DFT results

crystal  case  method  remark  result
gas-phase reaction Al(CH3CH(CH3)O)(CH3)2 + Si(O)(OSiH3)3 → Al(CH3CH(CH2)O)(CH3)2 + Si(OH)(OSiH3)3  second reactant: a molecular model of a non-bridging oxygen, which is an Si-O radical; surface modeled: silica  PBE0-D3(BJ)//ωB97X-D3(BJ)  not checked against measurements; the pair has a much lower bound form, so the molecule may stay on the site instead  ΔH of reaction at 298 K -79.7 kJ mol⁻¹
gas-phase reaction SiF(CH3)3 → SiF(CH3)2 + CH3  -  ωB97M-V//PBE0-D3(BJ)  not checked against measurements  molar reaction enthalpy at 298 K 406.4 kJ mol⁻¹
the gas-phase reaction TaH(OMe)4 → Ta(OMe)3 + MeOH  -  CCSD(T)//PBE0-D3(BJ)  not checked against measurements  enthalpy change of the reaction at 298 K 241.3 kJ mol⁻¹
gas-phase conversion of Rh(CH2CHCH2)(CO)2 to Rh(CH3O)(CO)2 via protonolysis by CH3OH with release of CH3CHCH2  -  r²SCAN-D4//ωB97X-D3(BJ)  the same calculation in ωB97M-V missed its lab check on transition metals' reaction enthalpies  ΔH of reaction at 298 K 94.3 kJ mol⁻¹
abstraction reaction Zn(C2H5)2 + H → Zn(CH3CH)(C2H5) + H2 in the gas phase  -  CCSD(T)//ωB97X-D3(BJ)  -  ΔH of reaction at 298 K -35.8 kJ mol⁻¹
gas-phase reaction W(OEt)6 + H2O → W(OH)(OEt)5 + EtOH  -  PBE0-D3(BJ)  not checked against measurements  enthalpy change of the reaction at 298 K 14.5 kJ mol⁻¹; entropy of reaction, ΔS_rxn (T = 298 K, P = 1 bar) 36 J/(mol K)
gas-phase protolysis Cu(acac)2 + HCOOH → Cu(HCOO)(acac) + Hacac  Hacac: acetylacetone (enol), acac: acetylacetonate  PBE0-D3(BJ)//ωB97X-D3(BJ)  the same calculation in ωB97M-V missed its lab check on transition metals' reaction enthalpies  ΔH of reaction at 298 K 17.8 kJ mol⁻¹
gas-phase reaction Ge(OtBu)2 → Ge(OH)(OtBu) + Me2C=CH2  -  PBE0-D3(BJ)  not checked against measurements  enthalpy change of the reaction at 298 K 59.7 kJ mol⁻¹; entropy of reaction, ΔS_rxn (T = 298 K, P = 1 bar) 187 J/(mol K)
the gas-phase ligand exchange Ti(CH3)Cl3 + Al(CH3)3 → Ti(CH3)2Cl2 + Al(CH3)2Cl  -  r²SCAN-D4//ωB97X-D3(BJ)  not checked against measurements  ΔH of reaction at 298 K 7.2 kJ mol⁻¹
the gas-phase reaction V(NtBu)(NMe2)3 → V(NtBu)H(NMe2)2 + MeN=CH2  -  ωB97M(2)//PBE0-D3(BJ)  not checked against measurements  enthalpy change of the reaction at 298 K 178.5 kJ mol⁻¹
gas-phase activation of H2O by Rh(acac)(CO) to give the oxidative-addition product RhH(acac)(OH)(CO)  acac: acetylacetonate  PBE0-D3(BJ)//ωB97X-D3(BJ)  the same calculation in ωB97M-V missed its lab check on transition metals' reaction enthalpies  ΔH of reaction at 298 K -25.3 kJ mol⁻¹
gas-phase reaction Si(CH3)3(NHSi(CH3)3) + cyclo[OSiH2OSiH2OSiH2OSiH2] → Si(CH3)3(NHSiH2OSiH2OSiH2OSiH2OSi(CH3)3)  second reactant: a molecular model of a siloxane ring of four Si; surface modeled: silica  PW6B95-D3(BJ)//ωB97X-D3(BJ)  not checked against measurements  ΔH of reaction at 298 K -42.0 kJ mol⁻¹
gas-phase ligand exchange between NbI5 and BH3 to form NbHI4 and BH2I  -  PBE0-D3(BJ)//ωB97X-D3(BJ)  not checked against measurements  ΔH of reaction at 298 K 6.2 kJ mol⁻¹
gas-phase reaction CHCCHCHCCH → CHCCHCCCH + H  -  ωB97M(2)//PBE0-D3(BJ)  -  molar reaction enthalpy at 298 K 436.6 kJ mol⁻¹
gas-phase reaction cymene → cyclo[C(C(CH3)2)CHCHC(CH3)CHCH] + H  cymene: p-cymene  r²SCAN-D4//PBE0-D3(BJ)  not checked against measurements  molar reaction enthalpy at 298 K 332.2 kJ mol⁻¹
gas-phase reaction BH2(NH2) → BH + NH3  -  ωB97M-V//PBE0-D3(BJ)  not checked against measurements  enthalpy change of the reaction at 298 K 492.9 kJ mol⁻¹; G(products) − G(reactants) at 298 K and 1 bar 452 kJ mol⁻¹; G(products) − G(reactants) at 500 K and 1 bar 424 kJ mol⁻¹; G(products) − G(reactants) at 700 K and 1 bar 396 kJ mol⁻¹
the gas-phase silylation TiF4 + SiH4 → Ti(SiH3)F3 + HF  -  r²SCAN-D4//ωB97X-D3(BJ)  not checked against measurements  ΔH of reaction at 298 K 205.6 kJ mol⁻¹
gas-phase ligand exchange between Nb(CH3O)5 and AlH3 to form NbH(CH3O)4 and AlH2(CH3O)  -  ωB97M-V//ωB97X-D3(BJ)  not checked against measurements  ΔH of reaction at 298 K -21.9 kJ mol⁻¹; reaction Gibbs free energy (T = 100 °C, p = 1 bar) -32.3 kJ mol⁻¹; reaction Gibbs free energy (T = 200 °C, p = 1 bar) -35.0 kJ mol⁻¹; reaction Gibbs free energy (T = 300 °C, p = 1 bar) -37.5 kJ mol⁻¹; reaction Gibbs free energy (T = 400 °C, p = 1 bar) -40.0 kJ mol⁻¹
gas-phase reaction Mo(OtBu)5 → Mo(OH)(OtBu)4 + Me2C=CH2  -  r²SCAN-D4//PBE0-D3(BJ)  not checked against measurements  enthalpy change of the reaction at 298 K 52.8 kJ mol⁻¹
the gas-phase protolysis AlH(CH3)2 + N2H4 → AlH(NH2NH)(CH3) + CH4  -  CCSD(T)//ωB97X-D3(BJ)  -  ΔH of reaction at 298 K -107.9 kJ mol⁻¹
gas-phase reaction CuI + SiH3 → Cu + SiH3I  -  CCSD(T)//ωB97X-D3(BJ)  the same calculation in ωB97M-V missed its lab check on transition metals' reaction enthalpies  ΔH of reaction at 298 K -31.0 kJ mol⁻¹
the gas-phase reaction CH3N(CH3)CH2CH2NCH2 → CH3N(CH2)CH3 + CH2NCH2  -  RPBE//PBE0-D3(BJ)  not checked against measurements  molar reaction enthalpy at 298 K 218.8 kJ mol⁻¹
gas-phase reaction SiMe3(NHiPr) → SiMe3(NH2) + propene  -  r²SCAN-D4//PBE0-D3(BJ)  not checked against measurements  enthalpy change of the reaction at 298 K 67.5 kJ mol⁻¹
the gas-phase reaction TaF4(OtBu) → TaF4(OH) + Me2C=CH2  -  PBE0-D3(BJ)  not checked against measurements  enthalpy change of the reaction at 298 K 90.6 kJ mol⁻¹; entropy of reaction, ΔS_rxn (T = 298 K, P = 1 bar) 180 J/(mol K)